Computed values

At the HSE level, Cs2KRbAu2P2 [Pm] (remark: without LO-TO splitting) shows a highest optical phonon frequency at Γ of 300 cm-1.

At the PET-OMat-S (machine-learned potential) level, lutetium titanate [C2/m] (remark: without LO-TO splitting) shows a highest optical phonon frequency at Γ of 835 cm-1.

At the PET-OMat-S (machine-learned potential) level, TaWSiC3 [P3m1] (remark: without LO-TO splitting) shows a highest optical phonon frequency at Γ of 719 cm-1.

According to GGA-PBEsol, CaCuZn [Imma] (remark: without LO-TO splitting) has a highest optical phonon frequency at Γ of 215 cm-1.

At the EAM (force field) level, AlCu [P6/mmm] (+2.4% uniaxial strain along [1-100]) (remark: without LO-TO splitting) shows a highest optical phonon frequency at Γ of 378 cm-1.

At the PBEsol+D3 level, LiZnN [F-43m] (+1% uniaxial strain along [111]) (remark: without LO-TO splitting) shows a highest optical phonon frequency at Γ of 505 cm-1.

According to vdW-DF2, ordered Rb0.5Li0.5Br [Immm] (remark: without LO-TO splitting) has a highest optical phonon frequency at Γ of 355 cm-1.

At the PET-OMat-S (machine-learned potential) level, Ag2CdGeSe3Te [Cm] (+1.6% biaxial strain in the (010) plane) (remark: without LO-TO splitting) shows a highest optical phonon frequency at Γ of 237 cm-1.

According to HSE, Zr2Al [P6_3/mmc] (lattice fixed to that of Ti2Al) (remark: without LO-TO splitting) has a highest optical phonon frequency at Γ of 410 cm-1.

At the GGA-PBEsol level, InGa3N4 [R3m] (remark: without LO-TO splitting) shows a highest optical phonon frequency at Γ of 709 cm-1.

According to r²SCAN, ordered Mg0.5Zn0.5BeS2 [P-42m] ((001) plane strained biaxially by +2%, remaining dimensions unchanged) (remark: without LO-TO splitting) has a highest optical phonon frequency at Γ of 531 cm-1.

At the GGA-PBEsol level, cristobalite-type AlPO4 [I-4] (+2.25% uniaxial strain along [100]) (remark: without LO-TO splitting) shows a highest optical phonon frequency at Γ of 1104 cm-1.

At the PET-OMAD-S (machine-learned potential) level, SnC5Si2 [I-4] (remark: without LO-TO splitting) shows a highest optical phonon frequency at Γ of 886 cm-1.

At the PET-OMAD-S (machine-learned potential) level, ZnSi3 [P-6m2] (remark: without LO-TO splitting) shows a highest optical phonon frequency at Γ of 237 cm-1.

At the GGA-PBEsol level, NaCaLaBr6 [P3] (remark: without LO-TO splitting) shows a highest optical phonon frequency at Γ of 147 cm-1.

At the GGA-PBEsol level, BaMg2Cu2 [I4/mmm] (+1.5% uniaxial strain along [001]) (remark: without LO-TO splitting) shows a highest optical phonon frequency at Γ of 252 cm-1.